With r²SCAN, we obtain for Si9C8As (Cm) (close pair) a shortest distance between the two As atoms of 3.390 Å.